Compound & Space group & Case & Functional & Remark & Electron affinity [eV] \\
\hline
In2GaAlN4 & P3m1 & (11-20) surface, 8.4 Å film & GGA-PBE & - & 4.51 \\
rhombohedral PbHgSe₂ & R3m, #160 & 2D sheet, 2-layer slab & LDA & doubtful & 4.98 \\
tetragonal Sr₂HfTiO₆ & I4/m, #87 & (100) surface plane, 11.3 Å thick & PBE+U & - & 2.62 \\
monoclinic Pt₃S₂Se₄ & C2/m, #12 & 2D sheet, 2-layer slab & LDA & - & 4.93 \\
CdSe & - & (110)-oriented film, thickness of about 9 Å, with substitution of the outermost Se by S & GGA-PBEsol & - & 4.49 \\
argutite (GeO₂) & - & (001) surface plane, 4.4 Å thick & MS2 & - & 6.37 \\
monoclinic LiAuI₄ & P2₁/c, #14 & 2D sheet, 2-layer slab & HSE06@PBE & - & 5.30 \\
Sn3S2Se4 & C2/m & sheet, 1 layer & PBE+rVV10L & - & 5.21 \\